DFT results

Crystal; Space group; Functional; Computed Eg (direct) [eV]; Computed E_gap with SO coupling [eV]
Na2LuWO4(PO4); Ibca; r²SCAN; 5.29; 5.20